Computed values

r²SCAN+D4 predicts that TeCl (R-3m) has an E<sub>f</sub> of -0.4 eV/atom.

r2SCAN predicts that HgHfF6 (I4/m) has an E<sub>f</sub> of -3.1 eV/atom.

PBEsol gives PtCa<sub>4</sub>Ba<sub>3</sub> (R-3m, rhombohedral) an E<sub>f</sub> of -0.2 eV/atom.

r2SCAN gives NiMgAs (Pnma, orthorhombic) an E<sub>f</sub> of -0.5 eV/atom.

r2SCAN gives LaKS<sub>2</sub> (R-3m, rhombohedral) an E<sub>f</sub> of -2.2 eV/atom.

r²SCAN+rVV10 gives CaCl2-type CaBr<sub>2</sub> an E<sub>f</sub> of -2.3 eV/atom. In experiments on it, the formation enthalpy is -674 kJ/mol (orthorhombic).

r2SCAN predicts that MoRbO<sub>3</sub>F (P2, monoclinic) has an E<sub>f</sub> of -2.4 eV/atom.

r²SCAN+rVV10 predicts that SnIn<sub>4</sub> (P2<sub>1</sub>/m, monoclinic) has an E<sub>f</sub> of 0.0 eV/atom.

r2SCAN gives MgSrK<sub>2</sub>I<sub>4</sub>Br<sub>2</sub> (Cmc2<sub>1</sub>, orthorhombic) an E<sub>f</sub> of -1.8 eV/atom.

r2SCAN gives LaBN (Cmcm, orthorhombic) an E<sub>f</sub> of -1.2 eV/atom.

r²SCAN+rVV10 predicts that Ir<sub>2</sub>BaAs<sub>2</sub> (I4/mmm, tetragonal) has an E<sub>f</sub> of -0.7 eV/atom.

r2SCAN gives Pr6O7Se2 (P31m) an E<sub>f</sub> of -3.3 eV/atom.

r2SCAN predicts that Ba2ZnAs2 (Ibam) has an E<sub>f</sub> of -1.2 eV/atom.

r2SCAN gives WVNaO<sub>6</sub> (R3, rhombohedral) an E<sub>f</sub> of -2.4 eV/atom.

HSE06 predicts that TaSbO<sub>4</sub> (C2/c, monoclinic) has an E<sub>f</sub> of -2.1 eV/atom.

r2SCAN predicts that ZnNaAs (Pca2<sub>1</sub>, orthorhombic) has an E<sub>f</sub> of -0.5 eV/atom.

r2SCAN predicts that Rh<sub>3</sub>Mg<sub>4</sub>P (Im-3m, cubic) has an E<sub>f</sub> of -0.4 eV/atom.

r²SCAN+rVV10 predicts that ZnMn<sub>2</sub>As<sub>2</sub> (P-4m2, tetragonal) has an E<sub>f</sub> of -0.3 eV/atom.

r2SCAN predicts that Ta2VSi (I-42m) has an E<sub>f</sub> of -0.4 eV/atom.

r2SCAN predicts that ZrRhP (F-43m) has an E<sub>f</sub> of -1.2 eV/atom.

r2SCAN gives BeCaSrN<sub>2</sub> (P4/mmm, tetragonal) an E<sub>f</sub> of -1.0 eV/atom.

r2SCAN predicts that GaNbGe (Cmcm, orthorhombic) has an E<sub>f</sub> of -0.4 eV/atom.

r2SCAN gives PtBa (P6<sub>3</sub>/mmc, hexagonal) an E<sub>f</sub> of -0.9 eV/atom.

r2SCAN predicts that VSiB (Pnma, orthorhombic) has an E<sub>f</sub> of -0.4 eV/atom.

r²SCAN+rVV10 gives Ta<sub>3</sub>TeSe<sub>5</sub> (P3m1, trigonal) an E<sub>f</sub> of -0.8 eV/atom.

r2SCAN gives AcLi<sub>2</sub>RbF<sub>6</sub> (Fm-3m, cubic) (nonmagnetic calculation) an E<sub>f</sub> of -3.6 eV/atom.

PBEsol predicts that PdTcHf<sub>2</sub> (Fm-3m, cubic) has an E<sub>f</sub> of -0.6 eV/atom.

HSE06 predicts that ZnSbAs (I2<sub>1</sub>2<sub>1</sub>2<sub>1</sub>, orthorhombic) has an E<sub>f</sub> of -0.1 eV/atom.

r2SCAN predicts that LuPt2Au (I-4m2) has an E<sub>f</sub> of -0.9 eV/atom.

r²SCAN+D4 gives WTe<sub>2</sub> (P-6m2, hexagonal) an E<sub>f</sub> of -0.1 eV/atom. Measurements on WTe2 (Pmn21) find a formation enthalpy of -38 kJ/mol (single crystal, 298.15 K, fluorine combustion calorimetry).

r²SCAN+rVV10 predicts that Au3OI (R3m) has an E<sub>f</sub> of 0.1 eV/atom.

r2SCAN predicts that IrOsFe<sub>2</sub> (Fm-3m, cubic) has an E<sub>f</sub> of 0.0 eV/atom.